Calculated properties

Si-terminated hexagonal MoSi₂(101̄1) with adsorbed SiBr₃CH₃ by rev-vdW-DF2 (remark: this method missed its lab check) -> E_ads (negative if bound) -0.56 eV, E_form using CH₄, SiH₄, HBr and H₂ gases as references -2.80 eV